First-principles data

At the PW6B95-D3(BJ)//ωB97X-D3(BJ) level, an intermediate in the gas-phase formation of Hf(CH3)Cl3 and Ga(CH3)2Cl from HfCl4 and Ga(CH3)3 via ligand exchange (singlet, with both the old and the new bonds, off the path) (remark: not checked against measurements) shows an enthalpy at 298 K relative to the separated reactants of -44.5 kJ/mol. According to r²SCAN+rVV10, 1T-HfS2 monolayer, free-standing, with adjacent upper-face and lower-face S vacancies at minimum separation and one Hf atom (remark: this method missed its lab check; a site away from the opening is lower) has a binding energy (at its deepest site, against the free atom, positive if bound) of 5.60 eV, an energy relative to bulk Hf (at its deepest site) of 1.09 eV and an energy relative to an adatom on the pristine sheet (at its deepest site) of -0.82 eV. According to PBEsol + non-self-consistent spin-orbit coupling on rescaled r²SCAN geometries, Ru2Al3 (I4/mmm) (remark: not checked against measurements) has a bulk ballistic conductance per area at 300 K (along [1-10]) of 0.510 ×10¹⁵ S/m². At the r²SCAN on PBEsol geometries level, randomly placed Ar atoms on Rh sites in Rh (Fm-3m) (5.8 per 100 lattice sites) shows a density of states at the Fermi level of 1.3 states/(eV atom). According to r²SCAN+rVV10, the reaction Y-O + HCl → Y-Cl + H-O of one molecule with one Y-O bond in Y2O3 in the amorphous state (at one 2.16 Å bond picked as typical, with the attacked Y bonded to 5 O, and the leaving O to 4 Y at angles of 103°, 116° and 137° to the bond, before the molecule comes) (remark: a learned potential made the glass) has a Bader charge of the attacked Y of 2.16 e and a Bader charge of the leaving O of -1.45 e. According to LAK on r²SCAN geometries, an In atom (bonded to 6 O; 3.30 Å from the defect) at interstitial H (charge +1; as a hydroxyl; nearest metals Zn at 2.3 Å, Zn at 2.5 Å, Zn at 2.8 Å, Ga at 3.1 Å and Zn at 3.1 Å) in amorphous indium gallium zinc oxide with an atomic ratio of In:Ga:Zn = 3:1:2 (remark: such values missed their lab check, which had only other elements; a learned potential made the glass; the sign means little, as η is near 1) has a quadrupole coupling C_Q of ¹¹⁵In of 62 MHz. At the hybrid DFT (HSE06) level, P on Si's site next to Sn on Si's site in α-quartz SiO2 (P3221) (net spin 1 μB at charge 0 and 0 μB at charge -1, in a metastable form at charge -1) (remark: such values missed their lab check) shows a relaxation energy (charge 0, from the geometry of charge -1) of 1.52 eV, a Huang Rhys factor (charge 0, from the geometry of charge -1) of 57, an effective phonon energy (charge 0, along the 0/-1 configuration coordinate) of 22 meV, a relaxation energy (charge -1, from the geometry of charge 0) of 1.57 eV, a Huang Rhys factor (charge -1, from the geometry of charge 0) of 57 and an effective phonon energy (charge -1, along the 0/-1 configuration coordinate) of 23 meV. At the RPBE ΔSCF on r²SCAN+rVV10 geometries level, a Ti atom (in Cl2Ti; bonded to 2 Cl, and to 4 Pt of the surface) of the adsorbed product of the step TiCl3* → TiCl2* + Cl* (earlier: TiCl4 dissociates at its bond to Cl) on pristine Pt(111) (coverage 0.94 per nm²) (remark: its lab check passed, but had no case like this; the program warned about the relaxation's electronic state; its calibration, in a metal, may not carry over; the product may have lower forms; less sure for a transition metal in a compound) shows a core-level Ti 2p3/2 binding energy (from the Fermi level, calibrated to one measured line) of 455.09 eV. According to r²SCAN molecular dynamics, one impact of a neutral 15 eV Ar atom on bare amorphous Al2O3 (incident along the normal, aimed at a point 0.1 Å from the highest atom, which is O, on a line that passes 0.10 Å from O at the top and 1.49 Å from Al 0.5 Å below the top, slab at 0 K, depths below the host's highest atom, negative above it) (remark: the total energy wasn't well conserved; one trajectory, not a mean; a learned potential made the glass) has a kinetic energy of the slab (at 97.1 fs) of 6.05 eV, a kinetic energy of the slab (at 138.9 fs) of 5.03 eV, a kinetic energy of the slab (at 180.9 fs) of 5.97 eV, a kinetic energy of the slab (at 222.9 fs) of 5.60 eV, a kinetic energy of the slab (at 264.9 fs) of 4.88 eV and a kinetic energy of the slab (at 306.9 fs) of 4.30 eV. At the RPBE on r²SCAN+rVV10 geometries level, a short-circuited Rh(110)/Hf0.5Zr0.5O2(001)/Rh(110) capacitor with a polar Pca2_1 film (8 cation planes thick, ordered alloy, fcc Rh strained to fit the film, abrupt single-domain model, polarization counted from cubic fluorite) (remark: the same calculation in HSE06 missed its lab check) shows a hole barrier (interface that the polarization points toward) of 1.72 eV. At the r²SCAN molecular dynamics level, one impact of a neutral 50 eV Ar atom on (0001)-oriented beta-Si3N4 with 6.0 OH plus 6.0 NH per nm² of surface (incident along the normal, aimed at a point 0.1 Å from the highest Si atom, on a line that passes 0.96 Å from O 1.2 Å above the top and 1.84 Å from H 1.1 Å above the top, slab at 0 K, depths below the host's highest atom, negative above it) (remark: one trajectory, not a mean) shows a kinetic energy of the slab (at 0.8 fs) of 0.00 eV, a kinetic energy of the slab (at 5 fs) of 0.00 eV, a kinetic energy of the slab (at 9.2 fs) of 0.03 eV, a kinetic energy of the slab (at 13.4 fs) of 1.07 eV, a kinetic energy of the slab (at 18.9 fs) of 10.64 eV and a kinetic energy of the slab (at 25.7 fs) of 17.13 eV. At the DD-r²SCAN level, the arsenic–vacancy pair in diamond-cubic germanium (net spin 1 μB at charge -2 and 0 μB at charge -3) (remark: less sure for a partly filled level; depends on the cell's size; such values missed their lab check) shows a relaxation energy (charge -2, from the geometry of charge -3) of 0.04 eV, a Huang Rhys factor (charge -2, from the geometry of charge -3) of 3.4, an effective phonon energy (charge -2, along the -2/-3 configuration coordinate) of 13 meV, a relaxation energy (charge -3, from the geometry of charge -2) of 0.05 eV, a Huang Rhys factor (charge -3, from the geometry of charge -2) of 3.7 and an effective phonon energy (charge -3, along the -2/-3 configuration coordinate) of 14 meV.